Calculated properties

Formula	Method	Remark	Allen-Feldman thermal conductivity at 300 K [W/(m K)]	Thermal diffusivity at 300 K [mm²/s]
melt-quenched amorphous 67In2O3–33Al2O3 (mol%)	r²SCAN+rVV10	a learned potential made the glass; this method failed its lab check; its conductivities tend to be low	0.777	0.317
melt-quenched amorphous 58.3SiO2–37.5MgO–4.2Al2O3 (mol%)	r²SCAN+rVV10	a learned potential made the glass; this method failed its lab check; its conductivities tend to be low	1.01	0.485
melt-quenched amorphous 40La2O3–35Ta2O5–25Al2O3 (mol%)	r²SCAN+rVV10	a learned potential made the glass; this method failed its lab check; its conductivities tend to be low	0.721	0.318
melt-quenched amorphous 19.5Al2O3–37.6HfO2–14.8Y2O3–28.2ZrO2 (mol%)	r²SCAN+rVV10	a learned potential made the glass; this method failed its lab check; its conductivities tend to be low	0.907	0.362